Within r2SCAN+rVV10, (SiO₂)₀.₆₆₇(B₂O₃)₀.₁₉(ZnO)₀.₁₄₃ glass (remark: a learned potential made the glass) is found to have a density of 2.413 g/cm³, a Young's modulus of 54.1 GPa, a mean coordination of the cations of 3.69, a mean bond length of 1.602 Å and a formation energy of -2.70 eV/atom.

Within r2SCAN with HSE06's shift, amorphous Si21In5Te52Se22 (remark: a learned potential made the glass; this method failed a lab check: Tauc gap, between like materials) is found to have a calculated Tauc gap of 1.10 eV.

(SrO)₀.₅₆₄(SiO₂)₀.₃₇₂(Sc₂O₃)₀.₀₆₄ glass was studied in HSE06 (remark: a learned potential made the glass), where its calculated gap with tail states equals 5.03 eV.

(Y₂O₃)₀.₃₅₁(TiO₂)₀.₆₄₉ glass was studied in r2SCAN (remark: a learned potential made the glass), where its static dielectric constant equals 21.8.

Y₀.₃₇Mg₀.₃₁Hf₀.₂₆La₀.₀₆O₀.₈₃₂N₀.₄₂₉ glass was studied in r2SCAN (remark: a learned potential made the glass), where its static dielectric constant equals 19.5.

Within r2SCAN with HSE06's shift, amorphous Ge20Se50Te30 (remark: a learned potential made the glass) is found to have a refractive index at 1550 nm of 3.016.

Within r2SCAN+rVV10, (HfO₂)₀.₆₈₄(Y₂O₃)₀.₂₂₄(Al₂O₃)₀.₀₉₂ glass (remark: a learned potential made the glass) is found to have a density of 7.392 g/cm³, a Young's modulus of 136 GPa, a mean coordination of the cations of 6.28, a mean bond length of 2.156 Å and a formation energy of -3.73 eV/atom.

amorphous Ge5Se75Te20 was studied in r2SCAN+rVV10 (remark: a learned potential made the glass), where its density equals 4.585 g/cm³, its Young's modulus equals 14.1 GPa, its mean coordination equals 2.15, its mean bond length equals 2.463 Å and its formation energy equals 0.0542 eV/atom.

(HfO₂)₀.₇₆(TiO₂)₀.₂₄ glass was studied in r2SCAN (remark: a learned potential made the glass), where its static dielectric constant equals 20.4.

Ge₃₀Si₂₀Te₁₉Se₃₁ glass was studied in HSE06 (remark: a learned potential made the glass), where its calculated gap without tail states equals 1.80 eV.

(In₂O₃)₀.₃₆₂(ZnO)₀.₄₆₂(Ga₂O₃)₀.₁₇₇ glass was studied in r2SCAN (remark: a learned potential made the glass), where its static dielectric constant equals 13.2.

(SiO₂)₀.₄₃₇(ZrO₂)₀.₄₁₄(La₂O₃)₀.₁₄₉ glass was studied in r2SCAN+rVV10 (remark: a learned potential made the glass), where its density equals 4.640 g/cm³, its Young's modulus equals 93.8 GPa, its mean coordination of the cations equals 5.72, its mean bond length equals 2.135 Å and its formation energy equals -3.45 eV/atom.

Within r2SCAN+rVV10, amorphous As38Ge25Se37 (remark: a learned potential made the glass) is found to have a density of 4.591 g/cm³, a Young's modulus of 24.8 GPa, a mean coordination of 2.87, a mean bond length of 2.442 Å and a formation energy of -0.0509 eV/atom.

Within r2SCAN, (In₂O₃)₀.₂₆₆(SnO₂)₀.₃₀₄(GeO₂)₀.₂₇₈(ZnO)₀.₁₅₂ glass (remark: a learned potential made the glass) is found to have a static dielectric constant of 13.2.

Within r2SCAN+rVV10, Y₀.₈₂Zr₀.₁₁Mg₀.₀₇O₀.₉₆N₀.₃₇₃ glass (remark: a learned potential made the glass) is found to have a density of 5.082 g/cm³, a Young's modulus of 118 GPa, a mean coordination of the cations of 5.72, a mean bond length of 2.278 Å and a formation energy of -3.09 eV/atom.

Within r2SCAN, (B₂O₃)₀.₄₉₅(Al₂O₃)₀.₃₇₄(GeO₂)₀.₁₃₁ glass (remark: a learned potential made the glass) is found to have a static dielectric constant of 5.29.

Ge₉Sb₅Te₈₆ glass was studied in r2SCAN with HSE06's shift (remark: a learned potential made the glass), where its refractive index at 1550 nm equals 4.848.

Si₀.₆₃Al₀.₂₃Ca₀.₁₄O₁.₃₃₅N₀.₂₇₃ glass was studied in r2SCAN with HSE06's shift (remark: a learned potential made the glass), where its calculated Tauc gap equals 5.85 eV and its refractive index at 633 nm equals 1.656.

amorphous Si71C29 at 2.184 g/cm³ was studied in r2SCAN (remark: a learned potential made the glass), where its static dielectric constant equals 15.8.

Within r2SCAN, amorphous As6Se74S20 (remark: a learned potential made the glass) is found to have a static dielectric constant of 7.58.

amorphous Ti50Si30Hf13Al7 oxide was studied in r2SCAN with HSE06's shift (remark: a learned potential made the glass), where its calculated Tauc gap equals 4.24 eV and its refractive index at 633 nm equals 1.981.

amorphous Si60Mg40 oxynitride with 46% N was studied in r2SCAN with HSE06's shift (remark: a learned potential made the glass), where its calculated Tauc gap equals 5.00 eV and its refractive index at 633 nm equals 1.795.

amorphous Al62Si30Ba8 oxynitride with 34% N was studied in r2SCAN+rVV10 (remark: a learned potential made the glass), where its density equals 3.283 g/cm³, its Young's modulus equals 140 GPa, its mean coordination of the cations equals 4.54, its mean bond length equals 1.957 Å and its formation energy equals -2.47 eV/atom.

Ge₅₀S₅₀ glass (at.%) was studied in r2SCAN+rVV10 (remark: a learned potential made the glass), where its density equals 3.679 g/cm³, its Young's modulus equals 35.2 GPa, its mean coordination equals 2.96, its mean bond length equals 2.372 Å and its formation energy equals -0.165 eV/atom.

(La₂O₃)₀.₄₄₉(ZrO₂)₀.₃₇₇(HfO₂)₀.₁₇₄ glass was studied in r2SCAN+rVV10 (remark: a learned potential made the glass), where its density equals 6.446 g/cm³, its Young's modulus equals 99.1 GPa, its mean coordination of the cations equals 6.59, its mean bond length equals 2.355 Å and its formation energy equals -3.72 eV/atom.

amorphous Co78B12C10 was studied in r2SCAN (remark: a learned potential made the glass), where its density equals 8.330 g/cm³, its mean coordination equals 11.6, its mean bond length equals 2.388 Å and its formation energy equals 0.161 eV/atom.

Within r2SCAN, amorphous Fe56B33Ta11 (remark: a learned potential made the glass) is found to have a density of 8.862 g/cm³, a mean coordination of 11.7, a mean bond length of 2.434 Å and a formation energy of -0.0678 eV/atom.

amorphous As26Se69S5 was studied in r2SCAN with HSE06's shift (remark: a learned potential made the glass), where its refractive index at 1550 nm equals 2.730.

Within r2SCAN, amorphous Al₂O₃-B₂O₃-Na₂O-GeO₂ (molar ratio 50.5:26.7:13.3:9.5) (remark: a learned potential made the glass) is found to have a static dielectric constant of 6.87.

Within r2SCAN with HSE06's shift, Ge₆Sb₂₉Se₆₅ glass (remark: a learned potential made the glass; this method failed a lab check: Tauc gap, between like materials) is found to have a calculated Tauc gap of 1.38 eV.

In₁₃Sb₅₆Te₃₁ glass was studied in r2SCAN with HSE06's shift (remark: a learned potential made the glass), where its refractive index at 1550 nm equals 5.768.

Within r2SCAN with HSE06's shift, amorphous Ta68Si24La8 oxide (remark: a learned potential made the glass) is found to have a calculated Tauc gap of 4.90 eV and a refractive index at 633 nm of 1.961.